First-principles data

We ran mBEEF on the (110) face of B2 LiTl (thickness t = 7.2 Å) and found that its workfunction is 3.92 eV.